{"formula": "Mg₆Fe₁₆P₇", "sg": "Fm3̄m, cubic", "xc": "PBE", "lattice parameter a [Å]": 11.18}
{"formula": "HfZrCSe", "sg": "R3m, rhombohedral", "case": "(0001) biaxial strain, ε = +2.4%", "xc": "PBEsol", "strain energy [meV per atom]": 17.08, "average in-plane normal stress (+ tensile, − compressive) [GPa]": 7.080}